Computed values

formula & case & theory & remark & segregation energy from the ninth atomic layer to the second atomic layer (negative if favourable) [eV] \\
\hline
bare diamond(001)-2×1 & neutral P atom on C's site, slab model with a 1.01 nm² lateral cell & HSE06-D3(BJ)//r2SCAN+rVV10 & r2SCAN+rVV10 missed its lab check; a carrier lies partly on the slab's underside; a structure isn't fully relaxed; its electronic state is in doubt; the reference's carrier lies at the surface, so it depends on that one's depth & -3.28 \\